formula; symmetry; theory; remark; result
CuZnPb2O6; R3; r²SCAN; doubtful; "electronic DOS in a window of about ±0.2 eV centered on the Fermi energy 0.313 states/eV per atom; maximum site-projected spin moment 0.708 μ_B"
tetragonal La2TiGaO6; P4/mmm, tetragonal; GGA-PBE; doubtful: it includes the strain energy of another functional's geometry; ΔHf -2.8 eV atom⁻¹